Within r2SCAN+rVV10, a single Mo adatom on the Al(111) surface alloy with 25 at.% Ge in the outermost layer (remark: this method missed its lab check on metal adatoms; the adatom is metastable, as it's lower once it enters or rearranges the surface; functionals disagree on its spin; the added element's arrangement is assumed) is found to have an adsorption energy from the free atom (negative if bound) of -2.866 eV.